We ran r²SCAN molecular dynamics on the recoil ejection of Br from the surface of pristine Al(110) after an uptake of 1.1 Br atoms nm⁻² (outermost Br coordinated to 1 Al of the surface, one run after a 3.392 eV kick straight out along the normal, lateral cell area 0.90 nm², 0 K) and found that its potential energy change at 21.43 fs is 0.67 eV, its potential energy change at 40.32 fs is 1.23 eV, its potential energy change at 67.59 fs is 1.80 eV, its potential energy change at 121.31 fs is 2.32 eV, its potential energy change at 156.3 fs is 2.34 eV and its potential energy change at 210.84 fs is 2.74 eV.